Computed values

r²SCAN on r²SCAN+rVV10 geometries gives a C atom (in C9H21O3Ti; bonded to 3 H and C; one of 6 alike) of the adsorbed product of the step O-H* + Ti(OiPr)4 → O-Ti(OiPr)3* + iPrOH on (001)-oriented monoclinic HfO2 after surface hydroxylation (7.6 × 10¹⁴ OH/cm² in bridging sites) (adsorbed at a surface density of 0.95 × 10¹⁴ per cm²) (remark: the product may have lower forms) a Bader charge of C (ground state) of -0.02 e, a Bader charge of C (with the core hole, counting its charge) of -1.13 e, an adsorbate's gain of Bader electrons with the core hole (which overstates the charge transfer) of 0.12 and a range of the initial-state C 1s shifts over the like atoms (highest less lowest) of 0.42 eV. DFT (PBEsol) predicts that diffusion of the interstitial C along the coincidence interface of Si-terminated NiSi2(111) with Si-terminated 3C-SiC(111) (9:13 heterointerface supercell, azimuthal angle 13.9°, misfit strain of 2.9% and 2.9% accommodated in SiC) (remark: the same calculation in r2SCAN missed its lab check; an idealized interface; some host atoms leave their sites in the lowest form) has a migration barrier (along [-101]) of 1.63 eV, a migration barrier (along [1-21]) of 1.63 eV, a migration barrier in the easiest direction minus the bulk's of 1.13 eV and a migration barrier in the easiest direction minus the bulk's, plus the segregation energy of -0.49 eV.